Compound & Symmetry & Method & Remark & Magnetic moment [Bohr magnetons per atom] \\
\hline
MgBa$_3$S$_3$Cl$_2$ & #193 & r2SCAN+rVV10 & - & 0.00 \\
barium bromoiodide & #62 & r2SCAN+rVV10 & - & 0.00 \\
ThSn3N & R-3m & DFT (PBE) & - & 0.00 \\
aluminum tungsten nitride AlWN$_3$ & #9 & DFT (r2SCAN) & - & 0.00 \\
vanadium molybdenum boride V$_2$MoB$_6$ & #191 & DFT (r2SCAN) & - & 0.00 \\
copper cadmium iodide Cu$_2$CdI$_4$ & #121 & HSE06+D3 & - & 0.00 \\
Ce$_2$Ru$_2$Al intermetallic & #64 & DFT (r2SCAN) & the magnetic order is undecided & 0.09 \\
Ba$_2$PtAu intermetallic & #38 & DFT (PBE) & - & 0.00 \\